InGaZnO₄ in P2/m, lithium atom occupying a zinc lattice site (LiZn), ordered cation arrangement, net magnetization 1 μB (q = 0), 0 μB (q = -1) by DFT (r2SCAN) (remark: depends on the cell's size; such values missed their lab check) -> effective phonon frequency ħΩ for charge state 0 in the 0/-1 configuration coordinate diagram 24 meV, E_rel (q = -1, from the q = 0 geometry) 0.31 eV, S_HR in charge state -1, from the geometry of charge state 0 5.2, effective phonon frequency ħΩ for charge state -1 in the 0/-1 configuration coordinate diagram 32 meV, emission bandwidth at 0 K for electron capture by a center of charge 0 0.34 eV
wurtzite ZnO in P6₃mc, silver atom occupying a zinc lattice site (AgZn), spin-polarized, total moment 1 μB at charge state 0 and 0 μB at charge state -1 by DFT (r2SCAN) (remark: such values missed their lab check) -> effective phonon frequency ħΩ for charge state 0 in the 0/-1 configuration coordinate diagram 14 meV, E_rel (q = -1, from the q = 0 geometry) 0.56 eV, S_HR in charge state -1, from the geometry of charge state 0 24, effective phonon frequency ħΩ for charge state -1 in the 0/-1 configuration coordinate diagram 17 meV
monoclinic HfO₂ in P2₁/c, strontium atom occupying a hafnium lattice site (SrHf), net spin moment: 1 μB for charge +1, 0 μB for charge 0, metastable defect configuration for charge 0 by DFT (r2SCAN) (remark: such values missed their lab check) -> effective phonon frequency ħΩ for charge state +1 in the +1/0 configuration coordinate diagram 26 meV, E_rel (q = 0, from the q = +1 geometry) 1.26 eV, S_HR in charge state 0, from the geometry of charge state +1 34, effective phonon frequency ħΩ for charge state 0 in the +1/0 configuration coordinate diagram 32 meV, emission bandwidth at 0 K for electron capture by a center of charge +1 0.61 eV
monoclinic Ga₂O₃, iron atom occupying a gallium lattice site (FeGa), at the Ga site with 6 O neighbors (average distance 2.00 Å), spin moment 4 μB in the +1 charge state and 5 μB in the 0 charge state by DFT (r2SCAN) (remark: the spin is unsure; such values missed their lab check) -> effective phonon frequency ħΩ for charge state +1 in the +1/0 configuration coordinate diagram 38 meV, E_rel (q = 0, from the q = +1 geometry) 1.05 eV, S_HR in charge state 0, from the geometry of charge state +1 23, effective phonon frequency ħΩ for charge state 0 in the +1/0 configuration coordinate diagram 39 meV, emission bandwidth at 0 K for electron capture by a center of charge +1 0.57 eV
zincblende InP, lithium atom occupying an indium lattice site (LiIn), spin-polarized, total moment 0 μB at charge state 0 and 1 μB at charge state -1 by DD-r2SCAN (remark: one vibration describes it poorly; one charge would lose its carrier to a band; such values missed their lab check) -> effective phonon frequency ħΩ for charge state 0 in the 0/-1 configuration coordinate diagram 32 meV, effective phonon frequency ħΩ for charge state -1 in the 0/-1 configuration coordinate diagram 23 meV
diamond-cubic Ge in Fd3̄m, substitutional carbon complexed with a hydrogen interstitial (C_Ge–Hᵢ), net spin moment: 1 μB for charge 0, 0 μB for charge -1, metastable defect configuration for charge 0 by HISS (remark: it has rearranged away from the named sites; such values missed their lab check) -> effective phonon frequency ħΩ for charge state 0 in the 0/-1 configuration coordinate diagram 14 meV, E_rel (q = -1, from the q = 0 geometry) 0.39 eV, S_HR in charge state -1, from the geometry of charge state 0 25, effective phonon frequency ħΩ for charge state -1 in the 0/-1 configuration coordinate diagram 16 meV, emission bandwidth at 0 K for electron capture by a center of charge 0 0.17 eV
wurtzite GaN, lithium atom occupying a gallium lattice site complexed with a missing nitrogen atom (LiGa–VN), net spin moment: 1 μB for charge 0, 0 μB for charge -1, metastable defect configuration for charge -1 by DFT (r2SCAN) (remark: one charge is never the lowest (negative U); such values missed their lab check) -> effective phonon frequency ħΩ for charge state 0 in the 0/-1 configuration coordinate diagram 20 meV, E_rel (q = -1, from the q = 0 geometry) 0.93 eV, S_HR in charge state -1, from the geometry of charge state 0 34, effective phonon frequency ħΩ for charge state -1 in the 0/-1 configuration coordinate diagram 24 meV, emission bandwidth at 0 K for electron capture by a center of charge 0 0.41 eV
hafnon (HfSiO₄), aluminum atom occupying a silicon lattice site (AlSi), spin-polarized, total moment 1 μB at charge state 0 and 0 μB at charge state -1 by DFT (r2SCAN) (remark: the same atoms are lower as another defect; such values missed their lab check) -> effective phonon frequency ħΩ for charge state 0 in the 0/-1 configuration coordinate diagram 24 meV, E_rel (q = -1, from the q = 0 geometry) 0.44 eV, S_HR in charge state -1, from the geometry of charge state 0 7.4, effective phonon frequency ħΩ for charge state -1 in the 0/-1 configuration coordinate diagram 32 meV, emission bandwidth at 0 K for electron capture by a center of charge 0 0.44 eV
4H-SiC, beryllium atom occupying a silicon lattice site (BeSi), h configuration on the Si sublattice, M(q = 0) = 2 μ_B, M(q = -1) = 1 μ_B by DD-r2SCAN (remark: the spin is unsure; such values missed their lab check) -> effective phonon frequency ħΩ for charge state 0 in the 0/-1 configuration coordinate diagram 48 meV, E_rel (q = -1, from the q = 0 geometry) 0.55 eV, S_HR in charge state -1, from the geometry of charge state 0 6.8, effective phonon frequency ħΩ for charge state -1 in the 0/-1 configuration coordinate diagram 76 meV
monoclinic ZrO₂ in P2₁/c, aluminum atom occupying a zirconium lattice site (AlZr), spin-polarized, total moment 2 μB at charge state +1 and 1 μB at charge state 0 by DFT (r2SCAN) (remark: the same atoms are lower as another defect; such values missed their lab check) -> effective phonon frequency ħΩ for charge state +1 in the +1/0 configuration coordinate diagram 30 meV, E_rel (q = 0, from the q = +1 geometry) 0.77 eV, S_HR in charge state 0, from the geometry of charge state +1 16, effective phonon frequency ħΩ for charge state 0 in the +1/0 configuration coordinate diagram 38 meV, emission bandwidth at 0 K for electron capture by a center of charge +1 0.45 eV
hexagonal La2O3 in P-3m1, Zn on La's site, net spin 2 μB at charge +1 and 1 μB at charge 0 by DFT (r2SCAN) (remark: the same atoms are lower as another defect; one vibration describes it poorly; such values missed their lab check) -> effective phonon frequency ħΩ for charge state +1 in the +1/0 configuration coordinate diagram 17 meV, S_HR in charge state 0, from the geometry of charge state +1 32, effective phonon frequency ħΩ for charge state 0 in the +1/0 configuration coordinate diagram 19 meV, emission bandwidth at 0 K for electron capture by a center of charge +1 0.34 eV
β-Si3N4 in P63/m, B on Si's site, net spin 1 μB at charge 0 and 0 μB at charge -1 by DFT (r2SCAN) (remark: such values missed their lab check) -> effective phonon frequency ħΩ for charge state 0 in the 0/-1 configuration coordinate diagram 48 meV, E_rel (q = -1, from the q = 0 geometry) 0.74 eV, S_HR in charge state -1, from the geometry of charge state 0 9.2, effective phonon frequency ħΩ for charge state -1 in the 0/-1 configuration coordinate diagram 70 meV, emission bandwidth at 0 K for electron capture by a center of charge 0 0.65 eV
diamond cubic Si in Fd-3m, vacancy of Si, net spin 1 μB at charge +1 and 0 μB at charge 0 by DFT (r2SCAN) (remark: the spin is unsure; a lower electronic state was found; may be wrong, to judge by measurements; such values missed their lab check) -> effective phonon frequency ħΩ for charge state +1 in the +1/0 configuration coordinate diagram 12 meV, E_rel (q = 0, from the q = +1 geometry) 0.33 eV, S_HR in charge state 0, from the geometry of charge state +1 25, effective phonon frequency ħΩ for charge state 0 in the +1/0 configuration coordinate diagram 13 meV
alpha-Al2O3 in R-3c, Ir on Al's site, net spin 1 μB at charge -1 and 2 μB at charge -2 by HISS (remark: one charge is never the lowest (negative U); the spin is unsure; such values missed their lab check) -> effective phonon frequency ħΩ for charge state -1 in the -1/-2 configuration coordinate diagram 42 meV, E_rel (q = -2, from the q = -1 geometry) 1.95 eV, S_HR in charge state -2, from the geometry of charge state -1 47, effective phonon frequency ħΩ for charge state -2 in the -1/-2 configuration coordinate diagram 36 meV
low quartz (SiO₂), oxygen–silicon divacancy (VO–VSi), spin-polarized, total moment 1 μB at charge state +1 and 0 μB at charge state 0 by DFT (r2SCAN) (remark: one charge is never the lowest (negative U); such values missed their lab check) -> effective phonon frequency ħΩ for charge state +1 in the +1/0 configuration coordinate diagram 31 meV, E_rel (q = 0, from the q = +1 geometry) 1.88 eV, S_HR in charge state 0, from the geometry of charge state +1 44, effective phonon frequency ħΩ for charge state 0 in the +1/0 configuration coordinate diagram 38 meV, emission bandwidth at 0 K for electron capture by a center of charge +1 0.76 eV
bixbyite In₂O₃, iron atom occupying an indium lattice site (FeIn), 6-fold O-coordinated In site, mean distance 2.18 Å, total magnetic moment 3 μB for q = +2 and 4 μB for q = +1, metastable configuration for q = +1 by DFT (r2SCAN) (remark: a lower electronic state was found; such values missed their lab check) -> effective phonon frequency ħΩ for charge state +2 in the +2/+1 configuration coordinate diagram 33 meV, E_rel (q = +1, from the q = +2 geometry) 0.99 eV, S_HR in charge state +1, from the geometry of charge state +2 27, effective phonon frequency ħΩ for charge state +1 in the +2/+1 configuration coordinate diagram 33 meV